Simulation summary

Ho2ThAsSe2 in No. 71
functional: r²SCAN
mass density: 8.94 g cm⁻³
formation energy with respect to competing phases: 27 meV/atom
D(E_F): 0.51 per eV per atom